Mn replacing Al at the Σ = 11 (113)[1-10] symmetrical tilt grain boundary in Cu3Au-type Al₃Sc, number of solute atoms per unit GB area = 0.9 nm⁻² by PBEsol + Landauer transport (remark: the same calculation in r2SCAN missed its lab check on pure metals' clean boundaries; what a magnetic solute adds depends strongly on the functional; may not be converged) → segregation-induced change in GB specific resistance -0.060 fΩ m², specific resistance 1.65 fΩ m², average electron reflection coefficient 48.7 %, G/A (Landauer) 0.2947 ×10¹⁵ S/m²
Ti in the Σ17 (410)[001] symmetrical tilt grain boundary of fcc Cu, sitting substitutionally on Cu positions, solute excess counted as 1.26 solute atoms per nm² by PBEsol + Landauer transport (remark: the same calculation in r2SCAN missed its lab check on pure metals' clean boundaries; what a magnetic solute adds depends strongly on the functional; the functionals differ on the solute's moment; may not be converged; its magnetic state is unsure) → segregation-induced change in GB specific resistance 0.165 fΩ m², specific resistance 0.293 fΩ m², average electron reflection coefficient 25.0 %, G/A (Landauer) 0.8538 ×10¹⁵ S/m²
Mg at the symmetric Σ9 (114)[1-10] tilt GB in Ir (fcc), sitting substitutionally on Ir positions, solute excess counted as 0.8 solute atoms per nm² by r²SCAN + Landauer transport (remark: this method missed its lab check on pure metals' clean boundaries; a lower structure may exist; may not be converged) → segregation-induced change in GB specific resistance 0.036 fΩ m², specific resistance 0.586 fΩ m², average electron reflection coefficient 54.5 %, G/A (Landauer) 0.9295 ×10¹⁵ S/m²
Ta-decorated Σ3 (111)[1-10] STGB of BCC W, sitting substitutionally on W positions, solute excess counted as 5.75 solute atoms per nm² by LAK + Landauer transport (remark: the same calculation in r2SCAN missed its lab check on pure metals' clean boundaries; the functionals differ widely on the added resistance; may not be converged) → segregation-induced change in GB specific resistance 0.050 fΩ m², specific resistance 1.73 fΩ m², average electron reflection coefficient 56.1 %, G/A (Landauer) 0.3241 ×10¹⁵ S/m²
S substituting for Cu at the Σ5 (310)[001] symmetric tilt grain boundary in θ-CuAl2, number of solute atoms per unit GB area = 1.1 nm⁻² by r²SCAN + Landauer transport (remark: this method missed its lab check on pure metals' clean boundaries; may include another fault beside the boundary; may not be converged) → segregation-induced change in GB specific resistance 0.177 fΩ m², specific resistance 0.679 fΩ m², average electron reflection coefficient 38.6 %, G/A (Landauer) 0.5684 ×10¹⁵ S/m²
scandium at the symmetric [-111] tilt boundary Σ7 (321) of bcc molybdenum, sitting substitutionally on Mo positions, solute excess counted as 5.38 solute atoms per nm² by r²SCAN + Landauer transport (remark: this method missed its lab check on pure metals' clean boundaries; the solute changed the boundary's structure; may not be converged) → segregation-induced change in GB specific resistance 0.169 fΩ m², specific resistance 0.936 fΩ m², average electron reflection coefficient 52.7 %, G/A (Landauer) 0.5634 ×10¹⁵ S/m²
RuAl (CsCl-type) Σ9[1-10](221) STGB with Co on Ru sites, number of solute atoms per unit GB area = 1.25 nm⁻² by PBEsol + Landauer transport (remark: the same calculation in r2SCAN missed its lab check on pure metals' clean boundaries; what a magnetic solute adds depends strongly on the functional; may not be converged) → segregation-induced change in GB specific resistance 0.111 fΩ m², specific resistance 0.930 fΩ m², average electron reflection coefficient 56.2 %, G/A (Landauer) 0.6043 ×10¹⁵ S/m²
Mo at the symmetric Σ9 (221)[1-10] tilt GB in Rh (fcc), sitting substitutionally on Rh positions, solute excess counted as 1.15 solute atoms per nm² by r²SCAN + Landauer transport (remark: this method missed its lab check on pure metals' clean boundaries; may not be converged) → segregation-induced change in GB specific resistance 0.046 fΩ m², specific resistance 0.450 fΩ m², average electron reflection coefficient 50.4 %, G/A (Landauer) 1.120 ×10¹⁵ S/m²
Cu in fcc Al (at the Σ3 (111)[1-10] coherent twin STGB), sitting substitutionally on Al positions, solute excess counted as 2.89 solute atoms per nm² by r²SCAN + Landauer transport (remark: this method missed its lab check on pure metals' clean boundaries; the solute hardly binds there; the solute's site lies off the boundary plane; the functionals differ widely on the added resistance; may not be converged) → segregation-induced change in GB specific resistance -0.008 fΩ m², specific resistance 0.128 fΩ m², average electron reflection coefficient 15.2 %, G/A (Landauer) 1.186 ×10¹⁵ S/m²